Computed values

- tetragonal intermetallic CoPt2Ni5 [I4/mmm], -0.75% uniaxial deformation along [001]: DFT-LDA density of states within about 0.2 eV of the Fermi level 1.463 states/eV per atom, spin polarisation near the Fermi level -61.38 %, largest spin moment on one atom 1.812 μB
- tetragonal intermetallic Sc3TiPd4 [I4/mmm]: DFT-LDA density of states within about 0.2 eV of the Fermi level 0.970 states/eV per atom
- Nb6InGa [Pm-3]: v2-sregTM (remark: doubtful: the cell's symmetry or starting geometry may have kept it from a lower structure) density of states within about 0.2 eV of the Fermi level 1.464 states/eV per atom
- SeTe [C2/m]: rev-vdW-DF2 density of states within about 0.2 eV of the Fermi level 0.322 states/eV per atom, mean Fermi velocity 7.737 10⁵ m/s